Calculated properties

[PBEsol] Re2MoO9 (Cmmm, #65), F substituting for O (FO) (site 3 of 4), doped with 11.1% fluorine: lattice constant a = 7.331 angstrom, b-axis lattice constant = 12.75 angstrom, unit cell dimension c = 3.829 angstrom, average distance from the dopant site to its 2 nearest neighbors = 1.914 angstrom, volumetric strain based on volume per atom = 1.124 %
[PBE] TaV2NbO10 (Amm2, #38): average volume per atom = 15.9 Å³ per atom
[PBE] Pb3ZrHf2O9 (Amm2, #38) (remark: doubtful: it includes the strain energy of another functional's geometry): heat of formation = -2.56 eV per atom
[rev-vdW-DF2] SnSb2Te4 (R-3m, #166), two-dimensional (2D) nanosheet, thickness 1 layer: calculated minimum direct band gap = 0.821 eV
[PET-OMAD-S+D3(BJ) (machine-learned potential)] AsSbSeTe2 (R3m, #160): heat of formation = -0.12 eV per atom
[RPBE+D3] In2SeS (R3m), sheet, 4 layers (remark: doubtful): E_vac − E_VBM = 5.23 eV
[PBEsol] marcasite-type ruthenium diarsenide (Pnnm, #58), Co substituting for Ru (CoRu), on 1 of 8 sublattice sites: energy of substitution = 0.42 eV
[PET-OMAD-S (machine-learned potential)] chalcopyrite copper gallium telluride (I-42d, #122): average volume per atom = 26.9 Å³ per atom
[PBEsol] AuCu3-type YIn3 (Pm-3m), (111) surface, 5.3 Å film: electron work function = 3.58 eV
[PBEsol] MgCd3O4 (Pm, #6) (remark: doubtful: the gap is so narrow that the bands may be inverted): harmonic average of the effective mass of holes over crystal directions = 0.242 m_0
[PBEsol] CdMg2O3 (I-4m2, #119), Cu substituting for Mg (CuMg), doped with 10% copper: total spin magnetic moment of the cell = 1 Bohr magnetons, max. atomic spin moment ms = 0.719 Bohr magnetons
[r2SCAN] MgIn2, (010)-cut slab, t_film ≈ 9 Å, surface ∥ parent {001}_tet, Cd replacing the outermost In: electron work function = 3.80 eV
[PBEsol] ZrWN2 (P-6m2, #187), neutral Zr vacancy (VZr), 32 atoms per supercell: average nearest-neighbor outward relaxation at the defect site = -0.077 angstrom, max. displacement of host atoms = 0.164 angstrom
[HSE06] GeSSe (P3m1, #156), two-dimensional (2D) nanosheet, 3 ML (remark: doubtful): E_vac − E_VBM = 6.50 eV
[PBE] Fe3Sn, (0001)-cut slab, around 8 angstroms thick, outermost tin swapped out for rhenium (remark: doubtful): net magnetic moment μ = 1.29 μB/atom
[SevenNet-0 (machine-learned potential)] InAl2P2As (P3m1): Hill shear modulus = 30.97 GPa, Young's modulus (Voigt–Reuss–Hill average) = 81.04 GPa, C11 = 117.0 GPa, C12 = 49.78 GPa, C13 = 45.15 GPa, C33 = 120.1 GPa
[PBEsol] GaNO4 (I-4, #82), Sn substituting for Ga (SnGa), on 1 of 4 sublattice sites: lattice constant a = 4.644 angstrom, unit cell dimension c = 6.480 angstrom, average distance from the dopant site to its 4 nearest neighbors = 2.171 angstrom, volumetric strain based on volume per atom = 5.199 %
[vdW-DF-cx] iron platinum, (110)-cut slab, around 8 angstroms thick, outermost iron swapped out for nickel: net magnetic moment μ = 1.12 μB/atom
[LDA (VWN)] TaMoS4 (Pmmn, #59), two-dimensional (2D) nanosheet, thickness 1 layer: electronic density of states near the Fermi level (within about 0.2 eV) = 0.455 states/eV per atom
[PBE] Ti2C (Fd-3m), neutral O interstitial, 24-atom cell: max. displacement of host atoms = 0.050 angstrom
[PBE] Ga2AlAs2Sb (Imm2, #44), neutral Sb vacancy (VSb), 30 atoms per supercell: average nearest-neighbor outward relaxation at the defect site = -0.455 angstrom, max. displacement of host atoms = 0.599 angstrom
[EAM (force field)] bcc tantalum, (001) surface plane, 21.3 Å thin film: surface energy σ = 2.03 J/m^2; vs experiment: Ta (Im-3m): mean surface energy = 2.5 J/m² (solid-vapor, at the melting point)
[LDA] TiCrCl6 (R3, #146), two-dimensional (2D) nanosheet, 2 ML: max. atomic spin moment ms = 2.859 Bohr magnetons
[HSE03] GeBi2S2Te2, two-dimensional (2D) nanosheet (remark: doubtful): electron affinity χ = 5.09 eV